DFT results

With PBE0-D3(BJ)//ωB97X-D3(BJ), we obtain for the gas-phase dissociative ionization e⁻ + MoCpCl(CO)2 → MoCpCl(CO)⁺ + CO + 2 e⁻ (remark: not checked against measurements; a ground state's spin is unsure) a thermochemical onset at 0 K of 8.56 eV.